First-principles data

* SiF4* dissociation to SiF3* + F* on Si-terminated PtSi(011) (cell axes ordered b < a < c): optB88-vdW//rev-vdW-DF2 (remark: not checked against measurements) ΔE_rxn (species adsorbed separately) -1.06 eV
* (2×1)-reconstructed Si(100) carrying one H on every dimer atom, etch step (*Si)2(*SiH)GeH + F2(g) → (*Si)2GeHF + *SiHF (F2 breaking the Ge-Si dimer bond; Ge in place of the reacting Si atom), surface area of 1.18 nm² per cell: ωB97M-V//r²SCAN+rVV10 (remark: not checked against measurements) reaction energy from the separated reactants to the product -7.09 eV, ΔE_rxn (separated reactants → product, most favourable site found) -7.27 eV